{"compound": "YNi2Al3", "space_group": "P6/mmm", "system": "(11-20) surface, no spin", "method": "r2SCAN meta-GGA", "surface energy [J/m²]": 1.77}
{"compound": "YHf3N5", "space_group": "Cmcm", "method": "r2SCAN meta-GGA", "volume [Å³ per atom]": 12.6}